crystal, space group, system, method, remark, result
alpha-BeO, -, "Cr(i), each chemical potential set to the energy per atom of the pure element", DFT-HSE06, a lower state may be missing; a hybrid suits this metal reservoir poorly; not checked against measurements, "formation energy for EF in the middle of the band gap 9.14 eV; favored charge state for the Fermi level at the gap center 2 e; defect formation energy ΔHD,q (q = +3, EF = EV) -4.19 eV; defect formation energy ΔHD,q (q = +2, EF = EV) -0.42 eV; defect formation energy ΔHD,q (q = +1, EF = EV) 4.73 eV; defect formation energy ΔHD,q (q = -3, EF = EV) 35.43 eV"
the reaction CHCH2NH2* → CCH2NH2* + H* on Co/Si-terminated CoSi2(110), -, -, harmonic transition-state theory on optB88-vdW//rev-vdW-DF2, the same calculation in rev-vdW-DF2 missed its lab check on barriers; a much lower path may exist, "log10(k1/s⁻¹), forward step, T = 200 °C -0.8; log10(k1/s⁻¹), forward step, T = 300 °C 1.7; log10(k1/s⁻¹), forward step, T = 400 °C 3.6; 300 °C reverse rate constant per site at unit coverages, log10(k/s⁻¹) 7.5"
α-Al2O3, "R-3c, no. 167", "vanadium dopant on an aluminum site, spin state with total moment 0 μB for defect charge +2 and 1 μB for defect charge +1", HISS, -, configuration coordinate displacement ΔQ for the +2/+1 transition 1.31 amu^½ Å; largest atomic displacement between the +2 and +1 charge states 0.13 Å
amorphous indium zinc oxide with an atomic In:Zn ratio of 5:1, -, "Zn atom (bonded to 4 O; 3.00 Å from the defect) at an O vacancy holding two H (charge 0; as two H on metals; the missing O was bonded to 3 In; nearest metals In at 2.0 Å, In at 2.1 Å, In at 2.2 Å, In at 3.3 Å and Zn at 3.3 Å)", LAK on r²SCAN geometries, such values missed their lab check; a learned potential made the glass, nuclear quadrupole coupling constant C_Q of ⁶⁷Zn -13.0 MHz
"aqueous reaction TiF3-OSi(OH)3 + H3PO4 (Ti–O cleavage, Ti silicate cluster model)", -, "pathway with the entering group first bound to the metal, at 1 M etchant with 3 more explicit waters", PBE0-D3(BJ)/SMD//B3LYP-D4, "this method missed its lab check; includes the metal's uptake of water; the metal may hold too few waters; forms with a further bridge, which can be much lower, were left out", "relative Gibbs energy of the post-reaction complex (25 °C, separated reactants as zero) -36.6 kJ mol⁻¹"
amorphous gallium zinc oxide with an atomic Ga:Zn ratio of 1:5, -, "O atom (of a hydroxyl; neighbours Zn at 1.92 Å (which has 4 O), Zn at 2.08 Å (5 O), Zn at 2.09 Å (4 O); H at 1.003 Å; 1.0 Å from the defect) at interstitial H (charge +1; as a hydroxyl; nearest metals Zn at 2.5 Å, Zn at 2.6 Å, Zn at 2.6 Å, Zn at 2.7 Å and Zn at 2.7 Å)", r²SCAN with half a core hole, such values missed their lab check; a learned potential made the glass; includes a lasting rearrangement of the glass, O K-edge XAS onset shift vs. the same atom in the defect-free structure 1.75 eV; O K-edge XAS centroid shift vs. the same atom in the defect-free structure 1.32 eV
the reaction Zr(CH3O)(MeCp)2(CH3)(g) + 11/4 [Al(CH3)2Cl]2(g) → ZrAl3(s) + 2/3 Al(CH3)3(g) + 11/6 AlCl3(g) + 11/3 cyclo[C(CH2)CHCHCHCH](g) + CO(g) + 25/2 H2(g), -, -, rev-vdW-DF2, "this method missed its lab check, putting depositions too far uphill", "ΔEel for the reaction 16.90 eV; free energy of reaction, ΔGr, at 200 °C and a partial pressure of 1 bar for each gas 5.33 eV; free energy of reaction, ΔGr, at 300 °C and a partial pressure of 1 bar for each gas 3.44 eV; free energy of reaction, ΔGr, at 400 °C and a partial pressure of 1 bar for each gas 1.54 eV"
anatase TiO2 (I41/amd) doped with Ta on 3.12% of the Ti sites (9.1×10²⁰ cm⁻³), -, "neutral dopants on a regular lattice, r2SCAN cell of the dopant-free crystal, SOC off", TASK on r²SCAN geometries, not checked against measurements, Fermi level relative to the conduction band minimum in the rigid-band model of the undoped host with the same number of electrons 0.302 eV; Fermi-level density of states N(EF) for the same number of electrons in rigid host bands 5.5e+21 per eV per cm³
"rupture of the Si–N linkage of Si(NH2)2(OH)-N(SiH3)2, a molecular model of silicon nitride, by F⁻ together with NH4⁺ in aqueous medium", -, "3 additional explicit water molecules, 1 M preassociated etchant, associative pathway", LC-ωPBE-D3(BJ)/SMD//B3LYP-D4, "this method missed its lab check; the change with temperature is unreliable; probably overstates the barrier, as another protonated group would leave first; ωB97M-V's Si-N barriers are far below those from measured etch rates", log10(k_Eyring/s⁻¹) per bond at 80 °C with 1 mol/L pre-associated etchant 2.4
polar Pca2₁ Hf0.25Zr0.75O2 containing Ca on 3.12% of cation sites together with compensating O-site vacancies on 1.56% of O sites, -, "cell relaxed to zero stress, single Zr24Hf7CaO63 SQS, all units switched together through Pbcm, oxygen penetrating the cation planes", r²SCAN+rVV10, this method missed its lab check; real films switch at far lower fields, "theoretical intrinsic coercivity from the steepest slope of the polarization-reversal path, forward 15.3 MV/cm; ideal coercive field from the steepest point of the switching energy profile, backward 15.4 MV/cm"
CdTe (cadmium telluride), "F-43m, no. 216", fully relaxed (110)[1-10] shear deformation, DFT-PBEsol, not checked against measurements; in r2SCAN an instability sets in before the peak, γ_eng at τ_peak 56 %
initially unpassivated NbN(100) with hydrogen adsorbed to an areal density of 7.7 atoms/nm², -, 0.78 nm² slab cell, r²SCAN+rVV10, "a rebuilt layer, which a real surface needn't reach; from a provisional projection", "pre-modification mean ICOHP of the back bonds to N that survive, at surface Nb that becomes bonded to 1 added H -3.62 eV; mean ICOHP of remaining niobium–nitrogen back bonds after the modification at surface Nb attached to 1 added H -3.58 eV"
"3L GaSe (stacking sequence AbbA CaaC AccA, from the bottom)", -, "atomic planes listed from the bottom, A/B/C for anions and a/b/c for cations", optB86b-vdW, not checked against measurements; sensitive to the choice of valence shells, interlayer binding energy per interface 18.63 meV Å⁻²
amorphous 2:3:1 indium-gallium-zinc oxide, -, "O atom (bonded to 1 In, 2 Ga and 1 Zn; 2.72 Å from the defect) at interstitial H (charge -1; as H on metal; nearest metals In at 1.9 Å, In at 2.0 Å, Ga at 3.0 Å, Ga at 3.2 Å and In at 3.4 Å)", DFT-r2SCAN, "not checked against measurements; a learned potential made the glass; the structure isn't a minimum in HSE06; usually not the lowest form at this charge; without the cell's charged background, about 0.2 eV higher per unit of positive charge; with the core hole its sign may differ", initial-state O 1s core-level shift (CLS) from the mean O binding energy in the defect-free film -0.21 eV; initial-state ΔBE(O 1s) vs. the same atom without the defect -0.55 eV
decomposition of adsorbed SiI2 to adsorbed SiI and adsorbed I on silicon-terminated TaSi2(10-12) with 15.7 preadsorbed silicon atoms per square nanometer, -, slab cell with a surface area of 1.53 nm², RPBE//rev-vdW-DF2, not checked against measurements; the surface itself rearranges; the layer rearranges into a lower form than its reference; the layer is metastable, reaction energy at infinite separation of the adsorbed species -0.25 eV
Si–Ge bond cleavage in Si(SiH3)2(OH)-GeH3 (a cluster model of SiGe) by OH⁻ in aqueous solution, -, "microsolvated by 3 extra waters, 1 mol/L etchant, associative route", ωB97M-V/SMD//B3LYP-D4, "this method missed its lab check; no saddle was found, so a constrained structure stands in for it", "Gibbs energy at 25 °C of the second transition state, where the silicon–germanium bond breaks, referenced to infinitely separated reactants -0.1 kJ mol⁻¹"
ferroelectric o-phase (Pca21) ZrO2 (001) layer between two grounded Zr-terminated ZrB2 (0001) contacts, -, "film thickness 8 cation planes, AlB2-type ZrB2 electrodes strained to the film, sharp interfaces, single domain, cubic fluorite reference for P, plane index increasing in the direction of P", r²SCAN+rVV10, not checked against measurements; the film became distorted at an interface, "layer-projected DOS at the Fermi energy, cation layer 7 0.035 per eV per cation; layer-projected DOS at the Fermi energy, cation layer 8 0.16 per eV per cation"
α-cristobalite SiO2(101) surface with 4.9 single silanol groups per nm², -, "band of the bend of OH bonded to Si (mixed with the Si-O stretch of OH bonded to Si; motion of the slab's own bonds; the lower in wavenumber of 2 such; one mode per cell) at the reacting site before the step O-SiMe3* + Sn(NMe2)4 → O-Sn(NMe2)3* + SiMe3(NMe2) (earlier: SiMe3(NMe2) binds at O-H and loses NMe2 as HNMe2), 1.6 nm² per periodic cell", r²SCAN+rVV10, -, contribution of the assigned motion to the band 39 %
amorphous indium gallium oxide with an atomic In:Ga ratio of 2:1, -, "O atom (bonded to 1 In and 2 Ga; 3.16 Å from the defect) at an O vacancy (charge +2; the missing O was bonded to 2 In and 1 Ga; nearest metals Ga at 2.1 Å, In at 2.3 Å, In at 2.4 Å, In at 3.4 Å and In at 3.6 Å)", DFT-r2SCAN, such values missed their lab check; a learned potential made the glass, ¹⁷O NMR quadrupolar coupling parameter C_Q 6.07 MHz; asymmetry parameter of the nuclear quadrupole interaction 0.42
GaAs (gallium arsenide), -, "Va(As)-Be(Ga) associate, spin state with total moment 0 μB for defect charge +2 and 1 μB for defect charge +1", DD-r²SCAN, one charge is never the lowest (negative U); such values missed their lab check, "Franck–Condon shift dFC in charge state +2, from the geometry of charge state +1 0.47 eV; Huang-Rhys parameter for charge state +2, from the relaxed geometry of charge state +1 37; energy of the effective phonon mode at charge +2, 1D configuration coordinate for the +2/+1 transition 13 meV; Franck–Condon shift dFC in charge state +1, from the geometry of charge state +2 0.36 eV; Huang-Rhys parameter for charge state +1, from the relaxed geometry of charge state +2 30; energy of the effective phonon mode at charge +1, 1D configuration coordinate for the +2/+1 transition 11 meV"
antipolar orthorhombic (Pbca) HfO2 with Al on 6.25% of the cation sites and Ta on 6.25% of the cation sites, -, "clamped to the polar phase's (001) plane at +2% biaxial strain, in its own lowest orientation, one quasi-random Hf28Al2Ta2O64 cell", DFT-r2SCAN, not checked against measurements, "min(apc, bpc, cpc) 4.898 Å; pseudocubic lattice parameter bpc, with apc ≤ bpc ≤ cpc 5.091 Å; long-axis lattice parameter of the pseudocubic cell 5.362 Å"
ordered AlSb0.125As0.875, "F-43m, no. 216", "Pb(Al), ordered-alloy host, Wyckoff position 16e, coordinated by 4 As atoms (mean bond length 2.48 Å)", r²SCAN with HSE06 band edges, such peaks were too low in GaN; this method missed its lab check on levels, PL band maximum ħω_max for radiative capture of a VBM hole in charge state 0 0.98 eV
Cl loss from SiCl2* to give SiCl* and Cl* on the Si-terminated (110) facet of Mo3Si already carrying 14.8 F adatoms per nm², -, slab cell with a surface area of 1.35 nm², harmonic transition-state theory on rev-vdW-DF2, "this method missed its lab check on clean surfaces' barriers; the layer has a lower arrangement that the search missed; the barrier may be too high, as the path starts above the reactants' lowest state; the surface itself rearranges; counts from the reactant's rearranged layer; the top may be too high, as its layer is in a higher form than the reactant's; may include a further rebuilding of the surface; any barrier to entering the layer is left out; only an estimate, as no saddle converged", "log10 of the reactive sticking coefficient at 300 °C, neglecting site blocking by the layer -3.2"
GaN (gallium nitride), -, "Sc(Ga)-Li(Ga) associate, charge -1, spin 1/2, about C1 symmetry, nucleus: Ga with 4 N at 1.92 to 1.95 Å, 1.95 Å from the atom with the most spin", PBEsol on HSE06 geometries, -, nuclear quadrupole coupling constant (NQCC) of gallium-69 9.25 MHz; N↑ − N↓ in the atom's Voronoi cell 0.000 electrons
"bare tetragonal SrTiO3(001), TiO2-ended", -, "ordered monolayer of the phosphonic acid C4H11O3P (R-PO(OH)2 → RPO3H* + H*, R = butyl, H* on a surface anion), 4.95 molecules/nm², 3 per cell", optB88-vdW on rev-vdW-DF2 geometries, "this kind of calculation missed its lab check; such changes were mostly too negative; a proton has passed between the heads, so the equation gives their average form", "work function shift ΔΦ on coating (vacuum-level step, excluding band bending) -0.82 eV"
alpha-quartz GeO2, -, "P(Ge)-N(O) associate, most stable configuration of each charge state", DFT-HSE06, the pair may not be bound; the supercell may bias an open shell's anisotropy; not checked against measurements, "hydrostatic strain-induced shift in formation energy for charge state q = +1 at ΔV/V = -1.5%, with EF at the valence band maximum -34 meV; hydrostatic strain-induced shift in formation energy for charge state q = +1 at ΔV/V = +1.5%, with EF at the valence band maximum 34 meV; strain-induced shift in formation energy under -2% in-plane biaxial strain on (001), q = +1, EF = E_VBM -46 meV; strain-induced shift in formation energy under +2% in-plane biaxial strain on (001), q = +1, EF = E_VBM 72 meV; ΔE_form (-1% strain, uniaxial stress ∥ [100], q = +1, EF at VBM, most stable orientation) -26 meV; ΔE_form (+1% strain, uniaxial stress ∥ [100], q = +1, EF at VBM, most stable orientation) 2 meV"
wurtzite CdS, P63mc, Bi on S's site, DFT-HSE06, "spin-orbit coupling matters here, and is left out; not checked against measurements", (3+/+) thermodynamic transition level above the valence band edge 0.61 eV; (3+/+) thermodynamic transition level below the conduction band edge 1.61 eV; (+/0) thermodynamic transition level above the valence band edge 0.92 eV; (+/0) thermodynamic transition level below the conduction band edge 1.31 eV; (0/-) thermodynamic transition level above the valence band edge 1.45 eV; (0/-) thermodynamic transition level below the conduction band edge 0.78 eV
bare Si0.5Ge0.5(100) in the p(2×2) buckled-dimer reconstruction, -, "etch step (*Ge)(*GeCl)(*Si)SiCl → (*Ge)(*Si)SiCl2 + *Ge (Cl moving from its neighbour; once the site has reacted with 1 Cl2), A_cell = 1.22 nm²", r²SCAN+rVV10, one random arrangement of the alloy, Si-Cl distance at the transition state (a bond that the reaction forms) 2.45 Å; germanium–chlorine separation in the transition state for the bond that breaks 2.44 Å
surface-bound BH on the (100) facet of iridium, -, slab cell with a surface area of 1.19 nm², rev-vdW-DF2, -, Φ at 0.8 adsorbates per nm² 5.84 eV; average Bader charge per adsorbate at a coverage of 0.8 nm⁻² 0.14 e; Φ at 2.5 adsorbates per nm² 5.89 eV; average Bader charge per adsorbate at a coverage of 2.5 nm⁻² 0.15 e; Φ at 5.0 adsorbates per nm² 5.95 eV; average Bader charge per adsorbate at a coverage of 5.0 nm⁻² 0.16 e
TiN(111) with a complete NH monolayer at the would-be N positions, -, "C atom (in C6H18N3Ti; bonded to 3 H and C; one of 2 alike) of the adsorbed product of the step N-Ti(NEtMe)3* + NH3 → N-Ti(NH2)(NEtMe)2* + HNEtMe (earlier: Ti(NEtMe)4 binds at N-H and loses NEtMe as HNEtMe), adsorption density 1.08 nm⁻²", RPBE ΔSCF on r²SCAN+rVV10 geometries, "not checked against measurements; an idealized termination; the product may have lower forms; the hole is probably overscreened in this small cell; a charge-transfer final state, so the main line may lie higher", "core-level C 1s binding-energy shift (relative to C bonded to 3 H and C in gaseous Ti(NEtMe)4, after adding the adsorbate-free surface's work function) -1.81 eV"
the aqueous cleavage of the In-O bond of [In(OH)3-OSi(OH)3]⁻ (a cluster model of a silicate of In) by HCl, -, "3 further explicit waters, etchant at 1 mol/L, its parts already together, a path on which the metal first binds the new group", ωB97M-V/C-PCM//B3LYP-D4, "this method missed its lab check; includes the metal's uptake of water; the metal may hold too few waters; forms with a further bridge, which can be much lower, were left out", free energy of the pre-reaction complex with respect to the isolated reactants at 25 °C -79.2 kJ mol⁻¹; free energy of the second transition state (2 hydrogen transfers) with respect to the isolated reactants at 25 °C -71.5 kJ mol⁻¹
amorphous In-Ga oxide (In:Ga = 1:5), -, "O atom (of a hydroxyl; neighbours Ga at 1.88 Å (which has 3 O), Ga at 1.90 Å (4 O); H at 1.013 Å; 1.01 Å from the defect) at an O vacancy holding two H (charge +2; as one H on metal and a hydroxyl; the missing O was bonded to 1 In and 2 Ga; nearest metals Ga at 1.8 Å, Ga at 1.9 Å, In at 2.5 Å, Ga at 3.2 Å and Ga at 3.6 Å)", HSE06 ΔSCF on r²SCAN geometries, "a learned potential made the glass; without the cell's charged background, about 0.2 eV higher per unit of positive charge", "EB(O 1s) − ⟨EB(O 1s, defect-free film)⟩ 1.55 eV"